Simulation summary

Calculations on VSb3Te8 in R-3m with sX-LDA yield a net moment of 0.16 μB per atom.

With DFT (r2SCAN), we obtain for PtBr3 in P321 a density of 6.557 g/cm³, a mean distance to the nearest neighbour of 2.531 Å, a lattice constant a of 6.465 Å, a lattice constant c of 9.126 Å and a mean distance from the Br site to its 2 nearest neighbours of 2.564 Å. In experiments on PtBr3 (R-3), the density is 6.504 g/cm³.